formula, space group, system, method, remark, result
monoclinic Ba2MgReN4, P21/m, at 300 K, DFT-r2SCAN, "metallic, and in good metals electrons carry most of the heat; the lattice part leaves out scattering by electrons, so may be too high", lattice thermal conductivity along the a axis 4.1 W/(m K); κph ∥ b 5.5 W/(m K); lattice thermal conductivity along [001] 4.6 W/(m K)
wittichenite-type Cu3SbS3, -, -, DFT-HSE06, -, electronic dielectric constant 7.77; n 2.79; linear birefringence 0.305; sub-gap reflectivity R 0.223; electronic polarizability αe 22.2 Å³ per formula unit
alpha-lithium ditellurite, -, -, r2SCAN+rVV10, without LO-TO splitting, ω_max(Γ) 787 cm-1
orthorhombic Sr2MgAsP, Cmc21, -, r2SCAN and r2SCAN+rVV10, -, n (E ∥ a) 2.682; refractive index nb (E ∥ b) 2.639; refractive index for polarisation parallel to the c-axis 2.703
cubic HfSb, P213, -, PBEsol+SOC, -, temperature coefficient of resistivity at 300 K 0.35 % per K; ρ(77 K) 3.7 uOhm cm; 8 nm wire resistivity at 300 K along the best of three axes 41 uOhm cm; current-weighted electron mean free path at 300 K 9.6 nm; Drude relaxation time at 300 K 16 fs; electronic thermal conductivity from the Wiedemann–Franz law at 300 K 35 W/(m K)
orthorhombic Ca2PtO4, Pbam, -, DFT-r2SCAN, -, heat of formation -2.21 eV per atom
hexagonal erbium(III) hydroxide (Er(OH)3), P63/m, -, DFT-r2SCAN, -, "single-axis rms displacement u_rms (Er, 0 K) 0.032 Å; single-axis rms displacement u_rms (O, 0 K) 0.060 Å; single-axis rms displacement u_rms (H, 0 K) 0.151 Å"
orthorhombic Sc2RhCuGa4, Amm2, -, DFT-r2SCAN, -, temperature coefficient of resistivity at 300 K 0.36 % per K; ρ(77 K) 4.7 uOhm cm; 8 nm wire resistivity at 300 K along the best of three axes 31 uOhm cm; current-weighted electron mean free path at 300 K 6.3 nm; Drude relaxation time at 300 K 11 fs; electronic thermal conductivity from the Wiedemann–Franz law at 300 K 25 W/(m K)
Y4GaGe3, Pmm2, -, DFT-r2SCAN, -, electrical resistivity at 300 K 33.0 uOhm cm
tetragonal AgCuHgSnS4, I-4, hole carriers, r2SCAN+SOC, "The undoped crystal's own electrons and holes change the coefficient by 10 μV/K or more up to 10¹⁹ per cm³ at 300 K, up to 10²⁰ at 600 K and up to 10²⁰ at 900 K, and the second set's often at heavier doping and lower temperature too. Those values, of which some even have their sign reversed, hang on the gap, and on giving electrons and holes the same relaxation time. r2SCAN usually makes a gap too narrow. HSE06 gives these bands a gap of 0.72 eV", thermoelectric power at 300 K and a carrier density of 1e+18 cm⁻³ -47 uV/K; thermoelectric power at 300 K and a carrier density of 1e+19 cm⁻³ 194 uV/K; thermoelectric power at 300 K and a carrier density of 1e+20 cm⁻³ 208 uV/K; thermoelectric power at 300 K and a carrier density of 1e+21 cm⁻³ 74 uV/K
BeGeN2, Pna21, electrons, r2SCAN+SOC, -, thermoelectric power at 300 K and a carrier density of 1e+18 cm⁻³ -363 uV/K; thermoelectric power at 300 K and a carrier density of 1e+19 cm⁻³ -177 uV/K; thermoelectric power at 300 K and a carrier density of 1e+20 cm⁻³ -52 uV/K
orthorhombic La3NS3, Pnma, -, DFT-r2SCAN, -, energy above the convex hull 0.0 meV atom⁻¹; cohesive energy 5.98 eV per atom; mass density 5.14 g/cm³
hexagonal K3NaRe2O9, P63/mmc, -, DFT-HSE06, -, electronic dielectric constant 2.93; n 1.71; linear birefringence 0.047; sub-gap reflectivity R 0.069; electronic polarizability αe 20.8 Å³ per formula unit
rhombohedral ordered Sn0.25Ge0.75Te, R3m, at 300 K, r2SCAN+rVV10, -, lattice thermal conductivity along the a axis 2.5 W/(m K); κph ∥ b 2.5 W/(m K); lattice thermal conductivity along [001] 2.0 W/(m K)
orthorhombic Sr2NbWN5, Cmc21, at 600 K, DFT-r2SCAN, -, cubic anharmonicity of the forces at classical thermal amplitudes as a percentage of the harmonic term 21; percentage share of four-phonon interactions in the scattering of heat-conducting phonons 11; coherences' conductivity κC as a percentage of total lattice thermal conductivity 17
rhombohedral magnesium hexafluorogermanate (MgGeF6), R-3, at 600 K, DFT-r2SCAN, -, κL ∥ a (within one 100 nm grain) 3.0 W/(m K); b-axis κph within one 100 nm crystallite 3.0 W/(m K); phonon thermal conductivity in the c direction inside one 100 nm grain 3.7 W/(m K)